Compound; System; Theory; Remark; Result
clean (100) surface of TiN; "reaction C8H17S* + H2 → OctSH + H* at a full inhibitor layer of 1-octanethiol (bound by OctSH → C8H17S* + ½ H2; 5.6 per nm²), surface cell area 1.78 nm², p = 10 Pa"; transition-state theory on r²SCAN+rVV10; "this method missed its lab check on layers' densities and losses; a higher saddle may lie on the way"; "log10 of the net turnover frequency in s⁻¹ at 150 °C, neglecting competing reactions -18.9; log10 of the net turnover frequency in s⁻¹ at 250 °C, neglecting competing reactions -13.2; log10 of the net turnover frequency in s⁻¹ at 350 °C, neglecting competing reactions -9.4; log10 of the net turnover frequency in s⁻¹ at 450 °C, neglecting competing reactions -6.6"
AlN(0001), with NH2 on three in four of the top Al atoms and NH3 on the rest, carrying the product of N-H* + Ru(EtCp)(NC4H4) → N-Ru(EtCp)* + pyrrole; reaction Ru(EtCp)* + H2 → RuH(EtCp)* + H* (with that H on an atom that held the fragment), 1.00 nm² cell, gas at 10 Pa; transition-state theory on HSE06-D3(BJ)//r²SCAN+rVV10; "not checked against measurements; the polar slab has an unscreened field; the precursor's own reaction is doubtful; the product can fall back, so it assumes a further step that takes 1 s"; "log10 of the net turnover frequency in s⁻¹ at 150 °C, neglecting competing reactions -9.9; log10 of the net turnover frequency in s⁻¹ at 250 °C, neglecting competing reactions -10.1; log10 of the net turnover frequency in s⁻¹ at 350 °C, neglecting competing reactions -10.2; log10 of the net turnover frequency in s⁻¹ at 450 °C, neglecting competing reactions -10.4"
Si(100)-(2×1), with one NH2 and one H on each dimer, and every NH2 on the same side of the row; reaction Mo(CO)6 → Mo(CO)5* + CO, 1.18 nm² cell, gas at 10 Pa; transition-state theory on ωB97M-V//r²SCAN+rVV10; r2SCAN+rVV10 missed its lab check on sticking probabilities; "log10 of the net turnover frequency in s⁻¹ at 150 °C, neglecting competing reactions -11.5; log10 of the net turnover frequency in s⁻¹ at 250 °C, neglecting competing reactions -9.4; log10 of the net turnover frequency in s⁻¹ at 350 °C, neglecting competing reactions -7.9; log10 of the net turnover frequency in s⁻¹ at 450 °C, neglecting competing reactions -6.8"
NH2/NH-terminated amorphous Si3N4 (4.3 NH2/nm², 4.3 NH/nm²); "reaction [C6H5O]* + Ru(EtCp)2 → EtCp* + [C6H5O]Ru(EtCp) (Ru(EtCp)2 = bis(ethylcyclopentadienyl)ruthenium) at a full inhibitor layer of phenol (bound by phenol → C6H5O* + H*; 1.7 per nm²), surface cell area 1.16 nm², p = 10 Pa"; transition-state theory on ωB97M-V//r²SCAN+rVV10; "not checked against measurements; from a constrained structure, not a true saddle; its edge-sharing tetrahedra may be unusually reactive; one patch of a glass that a learned potential made; the final products' energy is unknown; the slab has a lower form; with estimated vibrations"; "log10 of the net turnover frequency in s⁻¹ at 150 °C, neglecting competing reactions -58.1; log10 of the net turnover frequency in s⁻¹ at 250 °C, neglecting competing reactions -47.2; log10 of the net turnover frequency in s⁻¹ at 350 °C, neglecting competing reactions -39.9"
bare (111) face of copper; "reaction Ru(tmm)(CO)3 → Ru(tmm)(CO)2* + CO* (Ru(tmm)(CO)3 = tricarbonyl(trimethylenemethane)ruthenium) at a full inhibitor layer of 1,3-diisopropylimidazol-2-ylidene (bound by IiPr → IiPr*; 1.3 per nm²), surface cell area 1.48 nm², p = 10 Pa"; transition-state theory on r²SCAN+rVV10; "not checked against measurements; from a constrained structure, not a true saddle; the inhibitors move aside, over an unknown barrier; the product can fall back, so it assumes a further step that takes 1 s; the top may be a constrained point on the way into the layer; with estimated vibrations"; "log10 of the net turnover frequency in s⁻¹ at 150 °C, neglecting competing reactions -6.7; log10 of the net turnover frequency in s⁻¹ at 250 °C, neglecting competing reactions -7.6; log10 of the net turnover frequency in s⁻¹ at 350 °C, neglecting competing reactions -8.5"
a-Ta2O5 slab with 4.7 surface OH per nm²; reaction MoCp2H2 → MoH(C5H5)2* + H* (MoCp2H2 = bis(cyclopentadienyl)dihydridomolybdenum), surface cell area 1.27 nm², p = 10 Pa; transition-state theory on r²SCAN+rVV10; "this method missed its lab check on sticking probabilities; one patch of a glass that a learned potential made; the product can fall back, so it assumes a further step that takes 1 s; the slab has a lower form; with estimated vibrations"; "log10 of the net turnover frequency in s⁻¹ at 150 °C, neglecting competing reactions -11.0; log10 of the net turnover frequency in s⁻¹ at 250 °C, neglecting competing reactions -10.7; log10 of the net turnover frequency in s⁻¹ at 350 °C, neglecting competing reactions -11.2; log10 of the net turnover frequency in s⁻¹ at 450 °C, neglecting competing reactions -11.6"
a-HfO2 slab with 6.7 surface OH per nm²; "reaction Hf(NEtMe)4 → HfC12H32N4(H)* (in which the surface's O-H bond parts, with what it took from the surface in brackets; Hf(NEtMe)4 = tetrakis(ethylmethylamido)hafnium) at a full inhibitor layer of trimethoxy(propyl)silane (bound by Si(nPr)(OMe)3 + H* → SiC5H13O2* + CH4O; 2.5 per nm²), surface cell area 1.19 nm², p = 10 Pa"; transition-state theory on ωB97M-V//r²SCAN+rVV10; "not checked against measurements; an unconfirmed saddle; one patch of a glass that a learned potential made; other bonds change too; the product can fall back, so it assumes a further step that takes 1 s; with estimated vibrations"; "log10 of the net turnover frequency in s⁻¹ at 250 °C, neglecting competing reactions -19.3; log10 of the net turnover frequency in s⁻¹ at 350 °C, neglecting competing reactions -19.1"
amorphous WO3 with 4.1 OH per nm² (a model of tungsten's native oxide), carrying the product of O-H* + RuCpEt(CO)2 → O-Ru(C5H5)(CO)2* + C2H6; reaction Ru(C5H5)(CO)2* + H2 → RuH(C5H5)(CO)2* + H* (with that H on an atom that held the fragment, and then RuC7H6O2 leaves to the gas), surface cell area 1.46 nm², p = 10 Pa; transition-state theory on rev-vdW-DF2//r²SCAN+rVV10; "not checked against measurements; an upper limit; one patch of a glass that a learned potential made; the precursor's own reaction is doubtful"; "log10 of the net turnover frequency in s⁻¹ at 150 °C, neglecting competing reactions -9.4; log10 of the net turnover frequency in s⁻¹ at 250 °C, neglecting competing reactions -6.9; log10 of the net turnover frequency in s⁻¹ at 350 °C, neglecting competing reactions -5.1; log10 of the net turnover frequency in s⁻¹ at 450 °C, neglecting competing reactions -3.8"
bare (0001) face of ruthenium; "reaction Ru(tmm)(CO)3 → Ru(tmm)(CO)2* + CO* (Ru(tmm)(CO)3 = tricarbonyl(trimethylenemethane)ruthenium) at a full inhibitor layer of pinacolborane (bound by HBpin → BC6H12O2* + ½ H2; 2.5 per nm²), less one molecule per cell,, surface cell area 1.57 nm², p = 10 Pa"; transition-state theory on r²SCAN+rVV10; "not checked against measurements; from a constrained structure, not a true saddle; the product can fall back, so it assumes a further step that takes 1 s; with estimated vibrations"; "log10 of the net turnover frequency in s⁻¹ at 150 °C, neglecting competing reactions 1.4; log10 of the net turnover frequency in s⁻¹ at 250 °C, neglecting competing reactions 1.2; log10 of the net turnover frequency in s⁻¹ at 350 °C, neglecting competing reactions 1.0"
non-crystalline TiO2 with 4.1 OH nm⁻², on which O-H* + MoOCl4 → O-MoOCl3* + HCl has taken place; reaction MoOCl3* + H2 → MoHOCl2* + HCl, surface cell area 1.46 nm², p = 10 Pa; transition-state theory on HSE06-D3(BJ)//r²SCAN+rVV10; "not checked against measurements; an unconfirmed saddle; one patch of a glass that a learned potential made; with estimated vibrations"; "log10 of the net turnover frequency in s⁻¹ at 150 °C, neglecting competing reactions -4.6; log10 of the net turnover frequency in s⁻¹ at 250 °C, neglecting competing reactions -2.8; log10 of the net turnover frequency in s⁻¹ at 350 °C, neglecting competing reactions -1.6; log10 of the net turnover frequency in s⁻¹ at 450 °C, neglecting competing reactions -0.8"
Si0.5Ge0.5(100)-(2×1), with one H on each dimer atom; reaction Si-H* + MoF6 → Si-F* + MoHF5, 1.22 nm² cell, gas at 10 Pa; transition-state theory on optB88-vdW//r²SCAN+rVV10; "r2SCAN+rVV10 missed its lab check on sticking probabilities; an electron probably moves on adsorption; one random arrangement of the alloy; the path was followed in a higher electronic state"; "log10 of the net turnover frequency in s⁻¹ at 150 °C, neglecting competing reactions -3.2; log10 of the net turnover frequency in s⁻¹ at 250 °C, neglecting competing reactions -2.5; log10 of the net turnover frequency in s⁻¹ at 350 °C, neglecting competing reactions -2.1; log10 of the net turnover frequency in s⁻¹ at 450 °C, neglecting competing reactions -1.7"
bare cubic-phase TaN(100) with a distortion; reaction butanal → C4H7O* + H* (by C-H scission, with the H going to the surface's N), surface cell area 1.54 nm², p = 10 Pa; transition-state theory on rev-vdW-DF2//r²SCAN+rVV10; "this method missed its lab check on sticking probabilities; a bond of the adsorbed molecule is much longer than in the gas; its electronic state is in doubt; the ideal slab's distortion is peculiar to this cell; the product can fall back, so it assumes a further step that takes 1 s"; "log10 of the net turnover frequency in s⁻¹ at 150 °C, neglecting competing reactions -12.7; log10 of the net turnover frequency in s⁻¹ at 250 °C, neglecting competing reactions -10.4; log10 of the net turnover frequency in s⁻¹ at 350 °C, neglecting competing reactions -8.9; log10 of the net turnover frequency in s⁻¹ at 450 °C, neglecting competing reactions -7.9"